First-principles data

Compound & Space group & Case & Method & Remark & Result \\
\hline
ordered Ba1.5Ca0.5Mg & P4/mmm & (101) surface, 8.2 Å slab & HSE06 & - & workfunction 2.55 eV \\
ordered TaW0.5Mo0.5 & Fm-3m & Mn-for-Mo substitution (MnMo), 1 out of 8 & rSCAN & - & electronic DOS in a window of about ±0.4 eV centered on the Fermi energy 0.707 states/eV per atom \\
Ni3CuAl2 & P4/mmm & - & PBEsol & doubtful: the average over energy may be far from the value at the Fermi level itself, and can even change the other way & electronic DOS in a window of about ±0.4 eV centered on the Fermi energy 0.467 states/eV per atom \\
Ga8P2As3Sb3 & P3m1 & neutral Ga vacancy (site 7 of 8), 48-atom cell, from the pure elements & r2SCAN+rVV10 & - & formation energy E_f 3.83 eV \\
Al1 As3 In2 & C2221 & - & PBEsol & - & average electron effective mass 0.03 m0 \\
Au3 Ba1 Tl3 & Pmmn & - & PBEsol & - & cell volume per atom 25.3 Å^3/atom \\
Ag1 Co4 Se8 & F-43m & (001) surface, 14.9 Å slab & r2SCAN & - & workfunction 5.47 eV \\
alpha-TeO2 & P41212 & Pd substituting for Te, 1 in 8 & HSE06 & - & unit-cell parameter a 4.953 Å; c 7.118 Å; average nearest-neighbor distance at the 4-coordinate dopant site 1.982 Å; volume change per atom -5.296 % \\
Co5 Fe6 Ni1 & - & (10-10) slab, approximately 10 Å thick, {211} in cubic notation, with ruthenium replacing the outermost iron & BEEF-vdW & doubtful: the cells may differ in a second way, such as a distortion that only some of them made, so their differences needn't come from the stated change & net magnetization 2.00 μB per atom \\
Ti8Al3 & C2/m & neutral Ti vacancy (site 1 of 4), 33-atom cell & PBEsol & - & electronic DOS in a window of about ±0.4 eV centered on the Fermi energy 1.097 states/eV per atom \\
V6 W1 & P-1 & - & r2SCAN & - & electronic DOS in a window of about ±0.4 eV centered on the Fermi energy 1.411 states/eV per atom \\
Ag5 Pt7 & P2/m & - & r2SCAN & - & cell volume per atom 15.9 Å^3/atom \\
In2 Mg9 Sn1 & P4/mmm & neutral In self-interstitial (In_i), 24-atom supercell, referenced to the pure elements & LDA & doubtful & formation energy E_f 2.37 eV \\
N2 Nb1 V1 & Imm2 & (100) surface, 5.7 Å slab & PBEsol & doubtful & max. atomic spin moment m_s 1.086 μ_B \\
alpha-CuAlBr4 & P-42c & (101) surface, 5.0 Å film & HSE06 & - & E_vac − E_VBM 7.20 eV \\
Co3 Ni1 & Pm-3m & (111) surface, 10.0 Å slab & PBEsol & - & electronic DOS in a window of about ±0.2 eV centered on the Fermi energy 1.132 states/eV per atom; max. atomic spin moment m_s 1.773 μ_B \\